Relaxed structures from a DFT study of an O vacancy near the interface of amorphous La2O3 on amorphous SiO2

They can include metastable forms and reference structures, such as a clean host or a free molecule. Learned potentials proposed many of the starting structures, and made any amorphous part.

A periodic cell (La36O123Si35, charge -2), relaxed in r2SCAN:
194
Lattice="11 0 0 0 11 0 0 0 26.0342" pbc="T T T"
Si 1.345 4.003 0.045
O 4.572 5.813 0.012
La 4.972 10.492 0.134
O 5.709 8.156 0.208
O 1.034 8.408 0.302
La 1.371 0.979 0.493
O 7.463 10.832 0.603
O 10.014 0.495 0.79
La 8.777 3.051 0.81
O 2.709 3.446 0.807
La 10.327 6.804 0.803
O 0.126 3.336 0.875
O 3.067 10.623 1.099
La 2.807 7.095 1.417
O 6.083 3.265 1.49
O 9.551 8.538 2.445
O 0.799 6.428 2.531
O 5.445 10.592 2.451
La 7.223 8.907 2.558
La 6.211 5.322 2.818
O 1.302 1.023 2.936
O 8.599 2.156 2.867
O 3.902 5.634 2.913
O 3.164 8.394 3.273
La 10.093 10.973 3.263
La 6.348 1.606 3.359
La 2.522 3.723 3.38
La 3.156 10.67 3.535
O 4.039 2.183 4.087
O 6.326 7.4 4.072
La 10.782 7.452 4.304
O 6.767 4.031 4.49
O 8.007 9.985 4.554
La 9.293 3.698 4.74
O 0.375 9.741 4.773
O 0.787 3.654 4.968
La 3.93 7.111 4.985
O 10.034 1.435 5.073
O 6.552 1.505 5.645
O 3.502 4.799 5.564
O 9.506 5.857 5.669
La 1.165 1.361 5.9
O 1.66 7.208 5.889
O 2.947 10.659 6.001
La 5.232 3.354 6.17
La 7.473 8.276 6.168
La 8.47 0.682 6.545
La 1.482 5.037 6.808
O 5.187 8.005 6.878
La 1.043 9.204 7.04
O 8.846 3.103 7.36
O 9.629 8.242 7.376
O 10.743 0.281 7.675
O 1.577 2.738 7.729
O 7.267 10.037 7.668
La 4.725 10.284 7.734
La 8.859 5.717 7.981
O 6.223 4.794 8.061
O 4.993 1.849 8.214
O 10.93 5.199 8.61
O 2.668 9.477 8.585
O 2.906 5.294 8.837
La 4.853 6.681 9.047
La 10.573 2.683 9.091
La 7.049 2.832 9.097
La 9.343 9.667 9.259
La 3.228 2.853 9.377
O 5.047 9.028 9.809
O 8.843 1.243 9.882
O 8.623 4.289 10.075
La 1.165 5.928 10.508
O 0.209 8.821 10.548
O 1.144 3.565 10.713
O 2.621 1.108 10.847
La 2.688 9.643 10.838
O 5.937 6.431 11.196
O 3.055 7.17 11.203
O 6.495 2.412 11.451
O 4.109 3.757 11.538
O 8.472 9.92 11.501
La 6.404 8.751 11.585
La 8.014 5.363 11.962
La 8.522 1.172 12.144
Si 5.38 3.14 12.366
O 4.851 10.434 12.407
La 2.018 2.476 12.538
La 10.214 8.719 12.643
O 10.704 6.224 12.66
La 4.237 6.042 12.819
O 10.975 1.448 12.983
O 1.512 9.654 13.103
O 8.834 3.407 13.229
O 5.991 4.374 13.196
O 4.639 2.005 13.322
O 1.92 4.929 13.283
O 8.168 7.541 13.385
Si 4.742 0.402 13.654
Si 0.568 5.586 13.871
O 5.659 7.696 13.914
O 9.462 10.702 14.041
O 3.325 0.192 14.441
Si 10.565 0.794 14.423
Si 2.027 10.204 14.505
O 6.074 0.283 14.617
Si 7.111 7.717 14.598
Si 9.42 3.511 14.71
O 10.686 4.544 14.766
O 0.971 6.823 14.926
O 0.867 0.142 15.198
O 9.938 2.066 15.28
O 2.49 8.932 15.424
O 7.364 9.108 15.429
O 3.534 6.392 15.453
O 8.237 4.056 15.714
O 7.398 6.577 15.736
Si 2.224 7.386 15.758
Si 6.721 10.5 15.878
O 5.627 4.753 16.222
Si 7.23 5.124 16.376
O 7.829 0.424 16.63
Si 4.242 5.457 16.624
O 5.517 10.243 16.943
O 3.108 4.365 17.011
O 2.086 7.348 17.382
O 0.993 2.924 17.748
O 4.5 6.459 17.876
Si 8.307 1.167 17.969
O 7.591 5.163 17.98
O 9.915 1.359 18.074
O 7.575 2.596 18.18
Si 2.393 3.571 18.217
Si 3.338 7.467 18.416
Si 5.211 9.9 18.477
O 3.429 2.41 18.646
O 3.916 8.952 18.552
Si 10.761 2.567 18.74
O 9.767 3.842 18.908
Si 8.143 3.945 18.887
O 6.513 9.166 19.156
O 4.864 0.264 19.286
O 7.896 0.341 19.283
O 1.974 4.542 19.459
Si 3.8 1.349 19.806
O 2.857 6.972 19.85
Si 7.646 9.954 20.02
O 0.362 2.175 20.202
O 9.085 9.228 20.231
O 2.463 0.581 20.293
O 7.641 4.061 20.421
Si 2.549 5.569 20.569
O 4.45 2.223 21.01
Si 1.121 1.045 21.091
O 3.933 4.893 21.059
O 0.343 8.207 21.203
O 0.095 10.811 21.176
Si 10.289 9.427 21.325
O 6.965 10.288 21.435
O 1.553 5.97 21.794
Si 4.442 3.597 21.866
Si 7.498 3.82 22.011
O 2.881 8.172 22.208
Si 1.375 7.537 22.267
O 5.92 3.9 22.405
O 1.632 1.636 22.504
O 8.03 2.349 22.471
O 8.249 4.976 22.832
O 9.575 9.434 22.758
O 4.81 9.725 22.943
Si 6.353 10.165 22.893
O 3.486 3.435 23.155
Si 3.904 8.462 23.411
O 6.367 0.605 23.631
O 7.197 9.086 23.749
Si 2.446 2.292 23.757
O 4.864 7.239 23.81
O 0.873 7.884 23.761
Si 7.597 1.669 23.899
O 8.999 7.16 23.994
Si 8.774 8.739 23.95
Si 8.322 5.698 24.289
O 8.82 0.807 24.527
O 1.351 3.109 24.643
O 0.989 10.505 24.662
O 3.379 1.448 24.76
O 3.096 8.869 24.762
O 7.078 2.762 24.927
O 6.824 5.972 24.86
Si 1.403 9.008 24.902
Si 5.526 6.866 25.284
O 9.212 4.997 25.389
O 9.242 9.318 25.384
La 4.879 3.527 25.688
O 1.325 5.579 25.915
Si 8.883 10.853 25.894

A periodic cell (La36O123Si35, charge -1, net moment 1 μB), relaxed in r2SCAN:
194
Lattice="11 0 0 0 11 0 0 0 26.0342" pbc="T T T"
Si 1.333 3.941 0.043
O 4.556 5.785 0.032
La 4.895 10.462 0.106
O 5.66 8.151 0.164
O 0.957 8.297 0.3
La 1.339 0.912 0.501
O 7.426 10.828 0.585
O 9.975 0.442 0.808
La 8.746 2.925 0.773
O 2.703 3.41 0.814
La 10.291 6.681 0.824
O 0.101 3.278 0.862
O 2.989 10.477 1.111
La 2.773 7.042 1.396
O 6.125 3.239 1.495
La 7.251 8.868 2.421
O 5.38 10.524 2.436
O 0.813 6.241 2.508
O 9.602 8.48 2.56
La 6.274 5.297 2.791
O 1.315 0.981 2.949
O 8.617 2.099 2.86
O 3.984 5.669 2.918
La 10.051 10.971 3.305
La 6.37 1.483 3.401
La 2.614 3.711 3.353
O 2.79 8.289 3.375
La 3.109 10.594 3.521
O 6.33 7.454 4.028
O 4.109 2.196 4.066
La 0.092 7.512 4.254
O 7.919 10.177 4.408
O 6.92 4.081 4.542
La 9.454 3.746 4.592
O 0.91 3.56 4.929
O 0.394 9.809 4.867
La 3.977 7.112 4.981
O 10.039 1.495 5.107
O 3.534 4.843 5.576
O 6.433 1.458 5.705
O 10.003 5.734 5.697
La 1.18 1.372 5.895
O 1.782 7.269 6.033
La 7.438 8.491 6.033
O 2.97 10.667 6.024
La 5.307 3.433 6.152
La 8.447 0.889 6.602
La 1.427 5.051 6.764
O 5.238 8.117 6.855
La 1.163 9.27 7.097
O 8.803 3.182 7.406
O 9.34 8.1 7.446
O 10.667 0.178 7.723
O 7.318 10.153 7.674
La 4.787 10.41 7.723
O 1.502 2.752 7.757
La 8.869 5.751 7.877
O 6.273 4.955 8.064
O 5.007 1.98 8.243
O 10.93 5.251 8.629
O 2.746 9.645 8.633
O 2.902 5.354 8.85
La 4.817 6.759 9.039
La 10.55 2.806 9.169
La 7.019 2.972 9.169
La 9.335 9.724 9.196
La 3.188 2.916 9.378
O 5.139 9.084 9.792
O 8.815 1.333 9.899
O 8.629 4.41 10.1
La 1.185 6.032 10.481
O 0.224 8.738 10.515
O 1.143 3.643 10.736
O 2.62 1.174 10.883
La 2.746 9.732 10.875
O 6.015 6.501 11.156
O 3.134 7.244 11.159
O 8.5 9.919 11.45
O 6.51 2.442 11.494
O 4.134 3.8 11.535
La 6.403 8.814 11.625
La 8.039 5.395 12.028
La 8.518 1.185 12.154
Si 5.386 3.18 12.387
O 4.846 10.491 12.408
La 2.013 2.549 12.564
La 10.249 8.758 12.633
O 10.693 6.265 12.651
La 4.257 6.089 12.802
O 10.99 1.464 12.976
O 1.534 9.675 13.101
O 8.841 3.414 13.223
O 6.003 4.427 13.196
O 1.944 5.016 13.242
O 4.635 2.054 13.347
O 8.185 7.595 13.379
Si 4.747 0.449 13.671
Si 0.578 5.627 13.851
O 5.677 7.726 13.898
O 9.479 10.712 14.019
Si 10.579 0.806 14.416
O 3.336 0.21 14.456
Si 2.042 10.216 14.514
O 6.096 0.314 14.604
Si 7.125 7.748 14.599
Si 9.441 3.521 14.704
O 10.726 4.536 14.716
O 0.968 6.847 14.922
O 0.872 0.147 15.194
O 9.945 2.072 15.272
O 3.538 6.39 15.442
O 2.501 8.936 15.421
O 7.365 9.135 15.428
O 8.268 4.089 15.699
O 7.408 6.591 15.715
Si 2.232 7.389 15.761
Si 6.71 10.521 15.883
O 5.644 4.761 16.205
Si 7.244 5.14 16.371
Si 4.244 5.441 16.611
O 7.811 0.423 16.667
O 5.471 10.255 16.901
O 3.115 4.335 16.977
O 2.09 7.335 17.381
O 0.996 2.89 17.744
O 4.496 6.429 17.872
Si 8.294 1.171 18.005
O 7.611 5.176 17.971
O 9.905 1.346 18.097
O 7.578 2.612 18.177
Si 2.394 3.555 18.196
Si 3.343 7.443 18.419
Si 5.199 9.896 18.442
O 3.921 8.928 18.537
O 3.434 2.408 18.65
Si 10.767 2.553 18.749
O 9.783 3.84 18.901
Si 8.159 3.956 18.883
O 6.529 9.177 19.074
O 4.85 0.248 19.265
O 7.868 0.371 19.333
O 1.966 4.548 19.415
Si 3.787 1.327 19.797
O 2.877 6.951 19.859
Si 7.619 9.947 20.005
O 0.364 2.166 20.215
O 9.063 9.236 20.225
O 2.445 0.555 20.269
O 7.661 4.069 20.418
Si 2.528 5.545 20.558
O 4.433 2.177 21.02
Si 1.117 1.018 21.09
O 3.876 4.834 21.089
O 0.313 8.193 21.186
O 0.073 10.798 21.197
Si 10.262 9.413 21.324
O 6.879 10.186 21.411
O 1.513 5.948 21.767
Si 4.431 3.549 21.877
Si 7.495 3.796 21.998
O 2.837 8.155 22.212
Si 1.333 7.51 22.25
O 8.013 2.314 22.448
O 5.916 3.882 22.376
O 1.657 1.577 22.509
O 9.546 9.384 22.76
O 8.248 4.928 22.853
Si 6.319 10.092 22.89
O 4.768 9.687 23.018
O 3.525 3.352 23.203
Si 3.851 8.411 23.427
O 6.378 0.539 23.61
O 0.82 7.832 23.747
O 7.17 9.004 23.729
Si 2.459 2.217 23.775
O 4.805 7.176 23.803
Si 7.577 1.629 23.87
O 8.99 7.104 24.044
Si 8.748 8.681 23.951
Si 8.286 5.649 24.308
O 8.816 0.81 24.54
O 1.355 3.03 24.654
O 0.933 10.431 24.704
O 3.366 1.357 24.798
O 6.776 5.927 24.84
O 3.033 8.786 24.785
O 7.036 2.714 24.898
Si 1.34 8.927 24.913
Si 5.49 6.834 25.272
O 9.136 4.934 25.437
O 9.189 9.286 25.387
La 4.886 3.505 25.698
O 1.304 5.516 25.892
Si 8.853 10.822 25.881

A periodic cell (La36O123Si35, charge +2), relaxed in r2SCAN:
194
Lattice="11 0 0 0 11 0 0 0 26.0342" pbc="T T T"
Si 1.347 3.929 0.059
O 5.644 8.225 0.138
La 4.834 10.561 0.054
O 4.561 5.862 0.151
O 0.807 8.319 0.304
La 1.328 0.929 0.479
La 10.253 6.524 0.599
O 7.401 10.948 0.578
La 8.713 2.84 0.657
O 0.031 3.388 0.844
O 9.947 0.399 0.874
O 2.679 3.36 0.862
O 2.958 10.53 1.143
O 6.17 3.367 1.413
La 2.666 7.13 1.426
O 8.238 6.817 1.816
La 7.18 8.896 2.243
O 5.406 10.713 2.447
La 6.244 5.566 2.52
O 0.575 6.46 2.509
O 8.664 2.392 2.867
O 3.853 5.663 2.926
O 1.363 1.19 3.028
La 6.311 1.776 3.258
O 2.908 8.382 3.332
La 10.149 0.245 3.399
La 2.536 3.707 3.43
La 3.133 10.657 3.535
O 6.103 7.644 3.882
O 8.746 9.274 3.921
O 4.183 2.268 4.182
La 10.795 7.597 4.28
O 6.754 4.481 4.396
O 0.558 9.89 4.7
La 9.062 3.733 4.908
La 3.92 7.072 4.909
O 0.762 3.684 5.054
O 9.961 1.495 5.291
O 7.138 2.039 5.446
O 3.477 4.805 5.63
O 9.36 6.145 5.702
O 1.549 7.236 5.862
La 7.4 8.216 5.868
La 1.16 1.496 5.973
La 5.381 3.562 6.111
O 3.026 10.732 6.106
O 6.96 10.256 6.689
La 8.498 0.907 6.927
La 1.464 5.103 6.851
O 5.21 7.942 6.853
La 1.382 9.311 6.936
O 8.887 3.329 7.482
O 10.809 0.052 7.678
La 4.851 10.313 7.689
O 1.473 2.803 7.843
La 8.783 5.847 8.049
O 8.779 8.168 8.041
O 5.181 2.006 8.127
O 6.333 4.995 8.106
O 2.846 9.238 8.644
O 10.959 5.41 8.714
O 2.964 5.365 8.856
La 4.847 6.83 9.046
La 3.262 2.916 9.342
La 10.568 2.998 9.306
La 7.011 3.062 9.262
La 9.736 9.733 9.374
O 8.854 1.296 9.801
O 5.353 9.171 9.761
O 8.68 4.47 10.222
La 1.324 6.096 10.538
O 1.266 3.675 10.747
O 0.313 8.598 10.665
O 2.684 1.156 10.793
La 2.875 9.729 10.888
O 6.287 6.576 11.139
O 3.341 7.269 11.189
O 6.601 2.363 11.542
O 4.263 3.772 11.473
O 8.672 9.823 11.469
La 6.487 8.848 11.682
La 8.611 1.144 12.163
La 8.12 5.364 12.23
Si 5.463 3.138 12.387
O 4.866 10.48 12.414
La 2.105 2.535 12.55
O 10.72 6.24 12.644
La 4.361 6.079 12.856
La 10.376 8.74 12.851
O 0.085 1.465 12.993
O 1.657 9.695 13.09
O 6.076 4.397 13.188
O 2.007 5.032 13.2
O 4.671 2.043 13.338
O 8.903 3.32 13.258
O 8.267 7.622 13.411
Si 4.809 0.438 13.688
Si 0.633 5.608 13.836
O 5.754 7.718 13.89
O 9.545 10.74 14.021
Si 10.668 0.813 14.444
O 3.419 0.212 14.5
Si 2.14 10.204 14.534
O 6.19 0.297 14.561
Si 7.188 7.754 14.632
Si 9.509 3.485 14.743
O 10.784 4.514 14.692
O 1.008 6.864 14.869
O 0.937 0.1 15.199
O 10.049 2.06 15.319
O 3.568 6.352 15.426
O 2.574 8.903 15.409
O 7.411 9.134 15.456
O 8.315 4.082 15.685
O 7.464 6.558 15.689
Si 2.273 7.362 15.755
Si 6.747 10.528 15.896
O 5.673 4.753 16.182
Si 7.274 5.119 16.373
Si 4.264 5.404 16.62
O 7.84 0.42 16.685
O 5.464 10.286 16.855
O 3.131 4.3 16.966
O 2.1 7.288 17.364
O 0.97 2.903 17.748
O 4.502 6.397 17.875
Si 8.289 1.168 18.04
O 7.629 5.176 17.963
O 9.898 1.336 18.146
O 7.577 2.615 18.161
Si 2.374 3.56 18.196
Si 3.35 7.424 18.411
Si 5.174 9.902 18.394
O 3.91 8.917 18.464
O 3.388 2.406 18.683
Si 10.76 2.555 18.776
O 9.77 3.835 18.944
Si 8.151 3.951 18.885
O 6.512 9.184 19.009
O 4.81 0.238 19.235
O 7.822 0.386 19.367
O 1.947 4.593 19.384
Si 3.748 1.301 19.799
O 2.899 6.97 19.871
Si 7.559 9.94 19.992
O 0.376 2.173 20.236
O 2.418 0.515 20.288
O 9 9.24 20.251
O 7.598 4.062 20.401
Si 2.507 5.561 20.549
O 4.395 2.136 21.041
Si 1.092 0.996 21.097
O 3.827 4.808 21.096
O 0.251 8.195 21.195
O 0.018 10.803 21.226
Si 10.206 9.419 21.332
O 6.756 10.12 21.381
O 1.499 5.973 21.766
Si 4.387 3.521 21.867
Si 7.436 3.8 21.973
Si 1.28 7.525 22.247
O 2.762 8.223 22.239
O 5.867 3.859 22.387
O 1.632 1.542 22.532
O 7.993 2.338 22.455
O 8.157 4.975 22.811
O 9.504 9.368 22.789
Si 6.279 10.027 22.882
O 4.718 9.704 23.137
O 3.501 3.33 23.223
Si 3.758 8.437 23.47
O 6.445 0.455 23.622
O 7.113 8.891 23.679
Si 2.44 2.188 23.772
O 4.678 7.169 23.841
O 0.753 7.829 23.759
Si 7.551 1.63 23.852
Si 8.692 8.651 23.955
O 8.959 7.075 24.149
Si 8.174 5.636 24.277
O 8.839 0.933 24.609
O 1.351 2.993 24.692
O 0.854 10.454 24.736
O 3.347 1.331 24.813
O 6.683 5.94 24.846
O 2.938 8.799 24.839
O 6.923 2.677 24.877
Si 1.243 8.937 24.918
Si 5.423 6.891 25.278
O 8.985 4.827 25.385
O 9.081 9.311 25.394
La 4.838 3.596 25.622
O 1.384 5.504 25.899
Si 8.831 10.856 25.878

A periodic cell (La36O123Si35, charge +1, net moment 1 μB), relaxed in r2SCAN:
194
Lattice="11 0 0 0 11 0 0 0 26.0342" pbc="T T T"
Si 1.357 3.99 0.046
La 4.832 10.601 0.088
O 4.627 5.796 0.196
O 5.673 8.172 0.211
O 0.807 8.306 0.328
La 1.398 0.954 0.51
La 8.735 2.889 0.638
La 10.31 6.466 0.614
O 7.472 10.986 0.66
O 10.017 0.447 0.85
O 2.639 3.377 0.877
O 0.015 3.571 0.858
O 2.939 10.453 1.171
O 6.433 3.505 1.425
La 2.727 7.146 1.416
O 8.348 6.81 1.89
La 7.2 8.9 2.239
La 6.296 5.603 2.516
O 0.663 6.417 2.52
O 5.439 10.602 2.524
O 8.723 2.355 2.857
O 3.888 5.655 2.936
O 1.39 1.216 3.056
La 6.311 1.738 3.094
La 10.149 0.251 3.367
La 2.538 3.717 3.404
O 2.919 8.362 3.361
La 3.165 10.634 3.536
O 6.127 7.666 3.913
O 8.752 9.295 3.952
O 4.24 2.298 4.146
La 10.822 7.587 4.24
O 6.799 4.552 4.448
O 0.579 9.892 4.683
La 9.059 3.717 4.842
La 3.943 7.045 4.911
O 0.762 3.684 5.034
O 9.981 1.494 5.269
O 7.141 1.999 5.349
O 3.471 4.783 5.638
O 9.42 6.147 5.698
La 1.171 1.496 5.925
O 1.557 7.236 5.856
La 7.415 8.215 5.853
La 5.39 3.496 6.018
O 3.038 10.747 6.108
O 6.973 10.234 6.747
La 1.445 5.102 6.816
La 8.485 0.907 6.865
O 5.211 7.937 6.869
La 1.379 9.316 6.906
O 8.846 3.304 7.474
O 10.788 0.03 7.662
La 4.849 10.303 7.687
O 1.467 2.792 7.821
La 8.774 5.825 8.009
O 5.181 1.986 8.103
O 6.325 5.001 8.143
O 8.757 8.133 8.067
O 2.832 9.225 8.636
O 10.947 5.386 8.697
O 2.949 5.364 8.855
La 4.844 6.814 9.024
La 6.999 3.058 9.231
La 3.262 2.921 9.298
La 10.563 2.98 9.273
La 9.71 9.73 9.346
O 8.868 1.284 9.807
O 5.323 9.171 9.778
O 8.678 4.455 10.216
La 1.309 6.086 10.509
O 1.257 3.667 10.725
O 0.296 8.597 10.656
O 2.688 1.152 10.76
La 2.87 9.716 10.866
O 6.269 6.571 11.15
O 3.319 7.26 11.193
O 6.591 2.347 11.526
O 4.257 3.761 11.457
O 8.656 9.818 11.462
La 6.475 8.844 11.678
La 8.611 1.145 12.137
La 8.114 5.358 12.203
Si 5.458 3.127 12.369
O 4.857 10.471 12.424
La 2.105 2.523 12.511
O 10.717 6.235 12.636
La 4.354 6.069 12.836
La 10.368 8.739 12.825
O 0.082 1.467 12.988
O 1.647 9.703 13.082
O 8.893 3.321 13.25
O 6.072 4.384 13.171
O 1.997 5.013 13.204
O 4.665 2.038 13.329
O 8.26 7.62 13.407
Si 4.799 0.436 13.69
Si 0.626 5.601 13.83
O 5.743 7.709 13.891
O 9.539 10.738 14.011
Si 10.659 0.814 14.433
O 3.407 0.215 14.503
Si 2.127 10.208 14.526
O 6.171 0.299 14.577
Si 7.179 7.749 14.625
Si 9.496 3.484 14.734
O 10.765 4.522 14.694
O 1.002 6.857 14.865
O 0.925 0.102 15.197
O 10.038 2.06 15.311
O 3.561 6.356 15.421
O 2.558 8.905 15.404
O 7.395 9.13 15.454
O 8.299 4.074 15.68
O 7.459 6.557 15.686
Si 2.264 7.363 15.749
Si 6.735 10.523 15.902
O 5.66 4.755 16.17
Si 7.262 5.116 16.362
Si 4.256 5.412 16.613
O 7.835 0.407 16.691
O 5.459 10.283 16.872
O 3.126 4.308 16.97
O 2.097 7.293 17.36
O 0.97 2.909 17.736
O 4.5 6.406 17.867
Si 8.284 1.162 18.042
O 7.608 5.171 17.953
O 9.893 1.338 18.136
O 7.568 2.608 18.155
Si 2.368 3.569 18.2
Si 3.345 7.426 18.412
Si 5.166 9.907 18.412
O 3.903 8.92 18.474
O 3.383 2.417 18.689
Si 10.752 2.566 18.755
O 9.761 3.846 18.902
Si 8.141 3.95 18.872
O 6.503 9.191 19.032
O 4.794 0.245 19.246
O 7.824 0.384 19.373
O 1.934 4.602 19.384
Si 3.735 1.314 19.813
O 2.895 6.968 19.869
Si 7.554 9.945 20.015
O 0.361 2.2 20.218
O 2.398 0.535 20.291
O 8.995 9.243 20.273
O 7.607 4.059 20.39
Si 2.49 5.566 20.559
Si 1.07 1.03 21.094
O 4.379 2.146 21.052
O 3.799 4.807 21.115
O 0.27 8.236 21.213
O 10.994 10.839 21.212
Si 10.206 9.444 21.351
O 6.75 10.13 21.399
O 1.471 5.99 21.761
Si 4.379 3.529 21.891
Si 7.441 3.809 21.967
Si 1.285 7.542 22.269
O 2.786 8.194 22.268
O 8.002 2.345 22.442
O 5.87 3.868 22.36
O 1.592 1.598 22.52
O 8.161 5.001 22.777
O 9.509 9.415 22.806
Si 6.277 10.04 22.908
O 3.505 3.329 23.247
O 4.724 9.692 23.159
Si 3.77 8.422 23.513
O 6.439 0.479 23.626
O 7.129 8.919 23.705
Si 7.565 1.642 23.848
Si 2.409 2.211 23.776
O 0.749 7.852 23.771
O 4.684 7.161 23.902
Si 8.71 8.679 23.974
O 8.998 7.105 24.113
Si 8.209 5.667 24.247
O 8.841 0.927 24.603
O 1.325 3.022 24.7
O 3.279 1.304 24.791
O 6.745 5.989 24.841
O 0.856 10.46 24.772
O 6.965 2.713 24.855
O 2.932 8.793 24.862
Si 1.241 8.944 24.95
O 9.044 4.844 25.32
Si 5.452 6.851 25.326
O 9.089 9.332 25.416
La 4.86 3.441 25.735
O 1.469 5.556 25.844
Si 8.872 10.885 25.899

A periodic cell (La36O123Si35), relaxed in r2SCAN:
194
Lattice="11 0 0 0 11 0 0 0 26.0342" pbc="T T T"
Si 1.325 3.934 0.047
O 4.517 5.79 0.003
La 4.907 10.449 0.076
O 5.662 8.137 0.166
O 0.949 8.278 0.293
La 1.347 0.897 0.481
O 7.433 10.811 0.587
La 8.734 2.9 0.724
O 9.983 0.432 0.793
O 2.706 3.422 0.811
La 10.288 6.656 0.799
O 0.096 3.278 0.882
O 3.001 10.454 1.096
La 2.767 7.038 1.367
O 6.12 3.262 1.508
La 7.269 8.872 2.427
O 5.388 10.52 2.432
O 0.807 6.197 2.499
O 9.622 8.508 2.571
O 8.618 2.085 2.826
La 6.313 5.279 2.836
O 4.028 5.719 2.913
O 1.328 0.972 2.954
La 2.685 3.754 3.314
La 10.05 10.992 3.28
La 6.373 1.474 3.408
O 2.686 8.279 3.391
La 3.133 10.594 3.483
O 4.119 2.214 4.044
O 6.34 7.465 4.067
La 0.188 7.572 4.209
La 9.6 3.826 4.356
O 7.923 10.242 4.383
O 7.015 4.035 4.582
O 0.976 3.609 4.885
O 0.366 9.86 4.915
La 3.982 7.14 4.975
O 10.077 1.607 5.06
O 3.581 4.888 5.589
O 6.297 1.375 5.749
O 10.032 5.752 5.654
La 1.206 1.439 5.809
O 3.009 10.674 5.983
O 1.8 7.323 6.092
La 7.381 8.522 6.062
La 5.339 3.449 6.174
La 8.43 0.948 6.495
La 1.436 5.084 6.767
O 5.222 8.163 6.874
La 1.301 9.39 7.078
O 8.73 3.089 7.547
O 10.59 0.134 7.727
O 1.491 2.747 7.734
O 7.346 10.265 7.676
La 4.842 10.544 7.691
La 8.803 5.603 7.78
O 8.891 7.919 7.765
O 6.27 4.945 8.065
O 5.011 2.014 8.291
O 10.915 5.214 8.612
O 2.769 9.957 8.674
O 2.902 5.381 8.85
La 4.833 6.778 9.035
La 10.555 2.788 9.188
La 9.303 9.784 9.171
La 7.008 2.958 9.261
La 3.16 2.929 9.392
O 5.154 9.124 9.805
O 8.851 1.341 10.032
O 8.579 4.511 10.134
La 1.169 6.064 10.449
O 0.12 8.54 10.512
O 1.135 3.656 10.743
O 2.634 1.218 10.945
La 2.851 9.809 10.892
O 6.144 6.568 11.106
O 3.193 7.269 11.122
O 8.5 9.811 11.426
O 4.16 3.818 11.532
O 6.518 2.421 11.578
La 6.365 8.85 11.679
La 8.039 5.345 12.128
La 8.504 1.134 12.235
Si 5.378 3.188 12.422
O 4.842 10.548 12.423
La 1.985 2.586 12.595
O 10.649 6.243 12.649
La 10.287 8.742 12.659
La 4.248 6.105 12.784
O 10.998 1.438 13.008
O 1.562 9.691 13.078
O 5.998 4.453 13.208
O 1.949 5.066 13.194
O 8.842 3.361 13.251
O 4.607 2.094 13.398
O 8.184 7.599 13.364
Si 4.742 0.486 13.707
Si 0.573 5.622 13.832
O 5.677 7.714 13.892
O 9.495 10.677 14.036
Si 10.595 0.774 14.446
O 3.344 0.207 14.489
Si 2.061 10.199 14.513
O 6.113 0.334 14.603
Si 7.129 7.745 14.596
Si 9.465 3.487 14.725
O 10.771 4.479 14.68
O 0.952 6.84 14.905
O 0.88 0.098 15.214
O 9.956 2.039 15.301
O 3.53 6.349 15.416
O 2.526 8.896 15.379
O 7.354 9.14 15.41
O 8.302 4.1 15.698
O 7.421 6.583 15.698
Si 2.233 7.36 15.744
Si 6.712 10.526 15.89
O 5.66 4.752 16.193
Si 7.257 5.137 16.372
Si 4.25 5.416 16.598
O 7.82 0.414 16.672
O 5.463 10.265 16.891
O 3.127 4.306 16.965
O 2.09 7.317 17.36
O 0.992 2.88 17.738
O 4.496 6.418 17.846
Si 8.294 1.166 18.015
O 7.62 5.177 17.968
O 9.904 1.335 18.114
O 7.583 2.613 18.165
Si 2.395 3.537 18.189
Si 3.343 7.43 18.401
Si 5.192 9.889 18.432
O 3.918 8.916 18.509
O 3.426 2.385 18.648
Si 10.769 2.547 18.755
O 9.785 3.835 18.903
Si 8.163 3.953 18.881
O 6.529 9.171 19.05
O 4.842 0.231 19.269
O 7.849 0.374 19.34
O 1.971 4.541 19.399
Si 3.778 1.311 19.801
O 2.882 6.941 19.842
Si 7.61 9.938 19.995
O 0.372 2.165 20.219
O 9.058 9.236 20.211
O 2.439 0.538 20.278
O 7.654 4.064 20.413
Si 2.525 5.537 20.545
O 4.421 2.167 21.023
Si 1.112 1.01 21.095
O 3.867 4.826 21.088
O 0.309 8.193 21.174
O 0.06 10.799 21.204
Si 10.254 9.409 21.314
O 6.861 10.155 21.4
O 1.504 5.943 21.748
Si 4.42 3.54 21.875
Si 7.483 3.789 21.991
Si 1.326 7.503 22.235
O 2.831 8.145 22.204
O 8.006 2.307 22.442
O 5.906 3.871 22.375
O 1.651 1.568 22.517
O 9.532 9.366 22.749
O 8.233 4.92 22.851
Si 6.309 10.075 22.881
O 4.755 9.685 23.03
O 3.518 3.348 23.208
Si 3.846 8.397 23.418
O 6.375 0.523 23.6
O 0.81 7.82 23.735
O 7.16 8.995 23.731
Si 2.456 2.211 23.776
O 4.82 7.175 23.786
Si 7.568 1.616 23.856
Si 8.739 8.669 23.943
O 8.973 7.091 24.056
Si 8.27 5.635 24.305
O 8.809 0.81 24.541
O 1.347 3.011 24.668
O 0.939 10.416 24.705
O 3.364 1.353 24.804
O 3.028 8.752 24.784
O 7.019 2.695 24.891
O 6.763 5.899 24.859
Si 1.335 8.906 24.902
Si 5.481 6.828 25.262
O 9.129 4.917 25.429
O 9.19 9.275 25.376
La 4.889 3.518 25.686
O 1.291 5.509 25.885
Si 8.857 10.809 25.871
